Simulation summary

Mn2B (space group I4/mcm, no. 140), +2% biaxial strain in the (100) plane by GGA-PBEsol (remark: without LO-TO splitting) => highest phonon wavenumber at q = 0 (without LO–TO splitting) 624 cm-1
Ti2ZrNi (space group P4/mmm, no. 123) by HISS => V/N 16 A^3/atom